We ran r2SCAN meta-GGA on neutral Zr_Ni (5-fold site) in Zr2PtNi3Si4 (P-4m2) (40-atom cell, from the pure elements) and found that its formation energy is 4.82 eV.
We ran DFT (PBEsol) on TiMo2Al (F-43m) (remark: without LO-TO splitting) and found that its highest zone-center phonon frequency is 340 cm-1.
We ran HSE06 hybrid DFT on TaIr2 (I4_1/amd) and found that its density of states within about 0.4 eV of the Fermi level is 0.327 states/eV per atom.
When a (110) film of V2MoMn (about 8 Å thick, with Fe for the outermost Mn) is calculated with r2SCAN meta-GGA (remark: doubtful), the density of states within about 0.2 eV of the Fermi level is 0.774 states/eV per atom, the spin polarisation near the Fermi level is -12.28 % and the largest spin moment on one atom is 2.622 μB.